formula	space group	case	theory	remark	result
Mg2CdPb	Pmm2	-	RPBE	-	volume per atom 25.3 Å^3/atom
SnSi$_{6}$C$_{7}$	R3m	at p = 4 GPa	PET-OMat-S (machine-learned potential)	-	volume per atom 11.0 Å^3/atom
Ni$_{4}$Pd	Immm	-	PBE	-	magnetization M 0.59 Bohr magnetons per atom
GeTiO$_{4}$	Cmmm	-	LDA	doubtful: it includes the strain energy of another functional's geometry	heat of formation -2.69 eV atom⁻¹